When TaNb14In intermetallic (P4/mmm, No. 123) is calculated with r2SCAN meta-GGA (remark: metallic, and in good metals electrons carry most of the heat), the bulk/shear modulus ratio is 4.34, the speed of longitudinal sound waves is 4.95 km s⁻¹, the transverse speed of sound is 2.08 km s⁻¹, the mean sound velocity v_m is 2.35 km s⁻¹, the Debye temp. is 266 K and the minimum lattice contribution to the thermal conductivity is 0.73 W/(m·K). When rubidium platinum oxide (Rb4PtO4) (I4/m, No. 87) is calculated with r2SCAN meta-GGA, the net magnetization is 0.2 μ_B/atom.